Calculated properties

formula  case  theory  remark  result
reaction Rh(cod)Cp(g) + 5/4 CH3OH(g) → Rh(s) + 13/8 cod(g) + 5/4 HCHO(g)  cod: 1,5-cyclooctadiene  r2SCAN+rVV10//rev-vdW-DF2  this method missed its lab check, putting depositions too far uphill  electronic energy change of the reaction, ΔE 1.02 eV; Gibbs free energy of reaction at 200 °C and 1 bar partial pressure of each gas 0.42 eV; Gibbs free energy of reaction at 300 °C and 1 bar partial pressure of each gas 0.31 eV; Gibbs free energy of reaction at 400 °C and 1 bar partial pressure of each gas 0.20 eV
amorphous In-Ga-Zn oxide (In:Ga:Zn = 1:3:6)  Zn atom (bonded to 3 O and 1 H; to 5 O without the defect; 1.70 Å from the defect) at interstitial H (charge -1; as H on metal; nearest metals Zn at 1.7 Å, Zn at 1.7 Å, Ga at 2.9 Å, Zn at 3.1 Å and Ga at 3.4 Å)  r2SCAN meta-GGA  such values missed their lab check; a learned potential made the glass; usually not the lowest form at this charge  ⁶⁷Zn quadrupole coupling constant (C_Q) -21.8 MHz; electric field gradient asymmetry parameter 0.39
Si–Si bond oxidation by H2O2 in the presence of HF in water (SiHF2-SiH3 cluster model of Si)  stepwise oxidation by 1 molar preassociated etchant with 3 added explicit waters  ωB97M-V/SMD//B3LYP-D4  this method missed its lab check  in vacuo electronic energy contribution to the free energy of activation at 25 °C 23.9 kJ mol⁻¹; continuum solvation contribution to ΔG‡ at 25 °C -12.4 kJ mol⁻¹; zero-point correction to the Gibbs free energy barrier at 25 °C -1.6 kJ mol⁻¹; ΔH_therm contribution to ΔG‡(25 °C) 1.1 kJ mol⁻¹; entropy correction (-TΔS) to the Gibbs activation energy at 25 °C 47.2 kJ mol⁻¹
half-monolayer (2×1) phase of O in triply coordinated sites on W(110)  Si atom (in C3H9Si; bonded to 3 C, and to O of the surface) of the adsorbed product of the step SiMe3(NMe2) → SiMe3* + NMe2*, surface coverage 0.88 nm⁻²  r2SCAN ΔSCF on r2SCAN+rVV10 geometries  not checked against measurements; the product may have lower forms  core-level Si 2p3/2 binding-energy shift (relative to Si bonded to N and 3 C in gaseous SiMe3(NMe2), after adding the adsorbate-free surface's work function) 0.41 eV; initial-state part of the Si 2p3/2 shift (relative to Si bonded to N and 3 C in gaseous SiMe3(NMe2), after adding the adsorbate-free surface's work function) 2.06 eV; final-state (screening) part of the Si 2p3/2 shift (relative to Si bonded to N and 3 C in gaseous SiMe3(NMe2), after adding the adsorbate-free surface's work function) -1.65 eV